Calculated properties

Q: What does r2SCAN+rVV10 give for C10H18N8NiO2 (P-1)?
A: The electron effective mass at 23° from the normal to the bc plane is 3.2 m0, the conduction-band effective mass at 20° to the b direction is 3.6 m0 and the electron effective mass me* at 18° from the (001) normal is 7.7 m0.

Q: What does r2SCAN+U give for tetragonal spinel NiCr2O4?
A: The conduction-band effective mass parallel to the ab plane is 2.3 m0 and the conduction-band effective mass along c is 7.2 m0.

Task: estimate the r2SCAN result for potassium sodium bismuth oxide (KNa4BiO5) (C2/m).
Answer: electron effective mass me* at 17° from the (001) normal 0.39 m0, electron effective mass along the b axis 0.47 m0 and electron mass 17° off the a-axis 0.50 m0

Q: What does r2SCAN+rVV10 give for Pb(PF6)F (P-1)?
A: The conduction-band effective mass at 15° to the b direction is 0.70 m0, the electron mass 4° off the a-axis is 2.0 m0 and the electron effective mass me* at 15° from the (001) normal is 2.7 m0.

Q: What does r2SCAN give for potassium lithium protactinium sulfide (K2Li2PaS4) (C2/m)?
A: The electron effective mass along the b axis is 2.5 m0 and the conduction-band effective mass at 3° from the c axis is 23 m0.

Task: estimate the r2SCAN+rVV10 result for barium actinium silver sulfide (BaAcAgS3) (Cmcm).
Answer: electron mass parallel to the a-axis 0.48 m0, electron effective mass along the b axis 0.88 m0 and conduction-band effective mass along c 1.1 m0

Q: What does r2SCAN+U+rVV10 give for NiFe2I6Br2 (P-3)?
A: The conduction-band effective mass parallel to the ab plane is 4.0 m0 and the conduction-band effective mass along c is 6.0 m0.

Q: What does r2SCAN+rVV10 give for intermetallic RaSr2Bi2 (P-3m1)?
A: The conduction-band effective mass parallel to the ab plane is 0.15 m0 and the conduction-band effective mass along c is 0.12 m0.

Q: What does r2SCAN+rVV10 give for rubidium barium neptunium sulfide (Rb2BaNpS4) (P2/m)?
A: The electron effective mass along the b axis is 5.0 m0, the electron mass 3° off the a-axis is 10 m0 and the electron effective mass me* at 3° from the (001) normal is 45 m0.

Q: What does r2SCAN+U give for magnesium zinc cobalt oxide (Mg6ZnCoO8) (P4/mmm)?
A: The conduction-band effective mass parallel to the ab plane is 33 m0.

Q: What does r2SCAN+rVV10 give for LiAsF6·3H2O (P6_3mc)?
A: The conduction-band effective mass parallel to the ab plane is 0.97 m0 and the conduction-band effective mass along c is 1.1 m0.

Task: estimate the r2SCAN result for ZnAuF5 (P-1).
Answer: electron effective mass along a direction 7° from [1−1−1] 1.8 m0, electron effective mass along a direction 12° from [1−11] 3.0 m0 and electron effective mass along a direction 22° from [110] 20 m0

Task: estimate the r2SCAN result for Y3Si2O8Cl (Pnma).
Answer: electron mass parallel to the a-axis 0.76 m0, conduction-band effective mass along c 1.1 m0 and electron effective mass along the b axis 7.2 m0

Q: What does r2SCAN give for Na3In(PO4)2 (C2/m)?
A: The electron effective mass along the b axis is 0.46 m0, the electron mass 7° off the a-axis is 0.54 m0 and the electron effective mass me* at 7° from the (001) normal is 0.65 m0.

Task: estimate the r2SCAN result for CaBi3O(PO4)3 (P2_1/m).
Answer: electron effective mass along the b axis 0.76 m0, electron effective mass me* at 15° from the (001) normal 2.8 m0 and electron mass 15° off the a-axis 7.7 m0

Task: estimate the r2SCAN result for Lu2S3 (Pnma).
Answer: electron effective mass along the b axis 0.34 m0, conduction-band effective mass along c 0.49 m0 and electron mass parallel to the a-axis 0.56 m0

Task: estimate the r2SCAN+rVV10 result for thallium indium oxide (Tl3InO3) (P2_1/m).
Answer: electron effective mass along the b axis 0.19 m0, electron effective mass along a direction 3° from [101] 0.33 m0 and electron effective mass along a direction 14° from [10−1] 0.40 m0

Q: What does r2SCAN give for FeSeS (Pmn2_1)?
A: The conduction-band effective mass along c is 1.4 m0, the electron mass parallel to the a-axis is 1.7 m0 and the electron effective mass along the b axis is 1.7 m0.

Task: estimate the r2SCAN+rVV10 result for C10H12MnN2O8S2 (P2_1/c).
Answer: electron mass 5° off the a-axis 5.1 m0, electron effective mass along the b axis 6.2 m0 and electron effective mass me* at 5° from the (001) normal 18 m0

Task: estimate the r2SCAN+rVV10 result for C12H13N3 (P-1).
Answer: electron effective mass along a direction 14° from [10−1] 3.0 m0, electron effective mass at 19° from the normal to the bc plane 3.9 m0 and conduction-band effective mass at 5° to the b direction 5.6 m0

Q: What does r2SCAN+U give for AcFe2PaO8 (I-4m2)?
A: The conduction-band effective mass parallel to the ab plane is 1.5 m0.

Task: estimate the r2SCAN result for CsKAuF6 (Cm).
Answer: electron mass parallel to the a-axis 6.1 m0 and electron effective mass along the b axis 11 m0

Q: What does r2SCAN+U give for strontium chromium neptunium oxide (Sr2CrNpO6) (I4/m)?
A: The conduction-band effective mass parallel to the ab plane is 9.7 m0.

Q: What does r2SCAN+rVV10 give for ordered CsSrSb0.5P0.5 (P4mm)?
A: The conduction-band effective mass parallel to the ab plane is 0.26 m0 and the conduction-band effective mass along c is 0.35 m0.